## trigonal In1 Ni2 Pd1 Sb1 (P3m1)
GGA-PBEsol results
stiffness matrix element C33: 237.1 GPa
stiffness matrix element C44: 51.55 GPa
ν_VRH: 0.339
speed of sound (longitudinal, polycrystalline): 4.685 km s⁻¹
polycrystalline transverse sound velocity: 2.312 km s⁻¹
Debye temperature from elastic constants: 306.0 K